According to DFT-PBE, Ba₄S₅Se₃ (space group P1) (remark: doubtful: it includes the strain energy of another functional's geometry) has an energy of mixing from BaSe2 and BaS2 in the C2/c structure of 14.36 meV/atom.